DFT results

According to DFT (PBE), the (001) surface of rock-salt scandium nitride (space group Fm-3m) (9.0 Å thick film) has an ionization energy of 3.52 eV. According to DFT (r2SCAN), the (110) surface of zinc-blende HgSe (space group F-43m) (6.5 Å film) has an ionization energy of 5.50 eV. As measured, HgSe (F-43m) has an ionisation energy of 5.8 eV (photoelectric threshold). At the HSE06@PBE level, a sheet of beta-gallium selenide (space group P63/mmc) (1L) shows an ionization energy of 6.31 eV. In experiments on GaSe (phase not stated), the ionisation energy is 5.4 eV. At the DFT (PBE) level, the (001) surface of YNbO4 (space group P2/c) (5.3 Å film) shows an ionization energy of 6.99 eV. According to DFT (PBEsol), a (100) film of NaAlSi (about 8 Å thick) has an ionization energy of 3.32 eV. At the DFT-LDA level, a sheet of α-SnO (space group P4/nmm) (2 layers) shows an ionization energy of 4.80 eV. As measured, SnO (P4/nmm) has an ionisation energy of 4.65 eV (film, p-type, measured in air, photoelectron spectroscopy in air). According to DFT (PBEsol), the (010) surface of GeSnO4 (space group Cmmm) (13.1 Å film) has an ionization energy of 7.48 eV. At the DFT (PBEsol) level, the (110) surface of zinc-blende InSb (space group F-43m) (9.2 Å film) shows an ionization energy of 4.58 eV. In the lab, it shows an ionisation energy of 4.77 eV (single crystal, (110) face, photoelectric threshold). At the LAK level, the (100) surface of SnPbSeTe (space group P4/nmm) (8.8 Å thick film) shows an ionization energy of 4.41 eV. According to DFT-LDA, the (110) surface of B1 strontium oxide (5.4 Å thick film) has an ionization energy of 3.13 eV. At the PBE+D3(BJ) level, a sheet of In2PBr (space group Pmn21) (1L) shows an ionization energy of 5.52 eV. At the DFT (PBE) level, the (100) surface of Ga2AlAsSb2 (space group Imm2) (8.6 Å film) shows an ionization energy of 4.67 eV.